| crystal | symmetry | system | functional | calculated E_g (direct) [eV] |
|---|---|---|---|---|
| BeZn₄S₃Te₂ | R3m, #160 | +2% (101̄0) biaxial strain, out-of-plane dimension fixed | PBEsol | 0.268 |